{"formula": "RbK2LaBr6", "sg": "R3", "case": "neutral K interstitial, 40-atom cell, from the pure elements", "xc": "hybrid DFT (HSE06)", "remark": "doubtful: it includes the strain energy of another functional's geometry", "defect formation energy [eV]": 0.49}
{"formula": "MoSTe", "sg": "P-6m2", "case": "neutral antisite S on the Te sublattice, pure-element reservoirs, 54-atom supercell", "xc": "r2SCAN+rVV10", "defect formation energy [eV]": -1.47}